- PtNiCu2Al4 (Pmmm): MACE-MPA-0 (machine-learned potential) (remark: doubtful: it relaxed to a cell whose proportions differ from the given one's by over 8%) lowest optical phonon frequency at Γ (imaginary shown as negative) 81.59 cm⁻¹